Computed values

* α-cristobalite SiO2(101) with 4.9 single Si-OH groups per nm², reaction O-Ta(NMe2)4* + H → O-Ta(NMe2)3* + HNMe2 (ligand's removal by a hydrogen atom; following O-H* + Ta(NMe2)5 → O-Ta(NMe2)4* + HNMe2; the grafted Ta is bonded to one O of the surface), periodic surface cell, 1.63 nm²: rev-vdW-DF2//r2SCAN+rVV10 (remark: not checked against measurements) transition-state energy (relative to the separated reactants) -0.55 eV
* clean TiN(100) surface, reaction [C5H9O2]* + Ru(EtCp)2 → EtCp* + [C5H9O2]Ru(EtCp)* (Ru(EtCp)2 = bis(ethylcyclopentadienyl)ruthenium) at a full inhibitor layer of pivalic acid (bound by tBuCOOH → C5H9O2* + ½ H2; 3.9 per nm²), less one molecule per cell,, simulation cell cross-section 1.78 nm²: r2SCAN+rVV10 (remark: not checked against measurements; a lower path may exist; a structure isn't fully relaxed; from a constrained structure, not a true saddle) transition-state energy (relative to the separated reactants) 6.71 eV
* bare W(110) slab, reaction HfI4 → HfI3* + I* at a full inhibitor layer of butylphosphonic acid (bound by BuPO3H2 → PC4H10O3* + ½ H2; 5.4 per nm²), simulation cell cross-section 1.48 nm²: rev-vdW-DF2//r2SCAN+rVV10 (remark: not checked against measurements; from a constrained structure, not a true saddle) transition-state energy (relative to the separated reactants) 7.77 eV, activation barrier (from the adsorbed state) 8.34 eV, shift of the transition-state energy by the inhibitor (inhibited less uninhibited surface, each at its best site) 12.47 eV
* bare Ru(0001), reaction [C2H2N3]H* + Ru(EtCp)2 → [C2H2N3]Ru(EtCp)* + EtCpH (Ru(EtCp)2 = bis(ethylcyclopentadienyl)ruthenium) at a full inhibitor layer of 1,2,4-triazole (bound by triazole → C2H3N3*; 3.8 per nm²), less one molecule per cell,, 1.57 nm² cell: r2SCAN+rVV10 (remark: not checked against measurements; an unconfirmed saddle) transition-state energy (relative to the separated reactants) 1.46 eV, activation barrier (from the adsorbed state) 2.54 eV